Calculated properties

| crystal | symmetry | system | functional | remark | formation energy [eV] |
|---|---|---|---|---|---|
| In4Ga2As3Sb3 | #6 | neutral arsenic vacancy defect (site 3 of 3), 24-atom supercell, elemental reference states | HSE06 | doubtful: it includes the strain energy of another functional's geometry | 2.77 |